Computed values

[ωB97X-D3(BJ)] the gas-phase ligand exchange Cu(dmap)2 + Al(CH3)3 → Cu(dmap)(CH3) + Al(dmap)(CH3)2, dmap: 1-dimethylamino-2-propoxide: length of the reacting Cu–O bond in the first reactant = 1.88 Å, Mayer bond order of the reacting Cu-O bond in the first reactant = 1.17, Cu partial charge in the first reactant (Hirshfeld scheme) = 0.57 e, length of the reacting Al–C bond in the second reactant = 1.96 Å, MBO(Al–C) for the reacting bond in the second reactant = 1.05, Al Hirshfeld charge (reactant 2) = 0.59 e
[ωB97X-D3(BJ)] reactant complex of the gas-phase protolysis Cu(P(CH3)3)(acac) + CH3OH → Cu(P(CH3)3)(CH3O) + Hacac, singlet; Hacac: acetylacetone (enol), acac: acetylacetonate: scissile Cu–O bond distance = 1.97 Å, MBO(Cu–O) for the bond broken during the reaction = 0.75, scissile H–O bond distance = 0.98 Å, MBO(H–O) for the bond broken during the reaction = 0.94, Cu–O separation for the bond created by the reaction = 3.57 Å, Mayer bond order for the copper–oxygen bond established in the course of the reaction = 0.00